crystal	system	method	remark	out-of-plane IR intensity per cell [km/mol]
Si(001)-2×1 with all other surface sites capped by H	band of the wag of GeH2 bonded to two Si (mixed with the twist of GeH2 bonded to two Si; one mode per cell) at the reacting site before the step Cl* + H* → HCl(g) (with one atom from each of two neighbouring top atoms that aren't dimerised (SiH-Cl and GeH-H); each site atom also has an outer H), supercell cross-section 2.4 nm²	r²SCAN+rVV10	not checked against measurements; this method's intensities are noisy on Si and Ge, and weak ones by twofold or more	0.0
(101)-oriented alpha-cristobalite SiO2 with 4.9 surface NH2 sites per nm²	band of the Hf-N stretch of N bonded to two C and Hf (mixed with the rock of CH3 bonded to C; rock of CH3 bonded to N; 2 modes per cell) at the reacting site after the step N-H* + Hf(NEtMe)4 → N-Hf(NEtMe)3* + HNEtMe, supercell cross-section 1.6 nm²	r²SCAN+rVV10	not checked against measurements; one of several forms of this termination; the product may have lower forms	6.6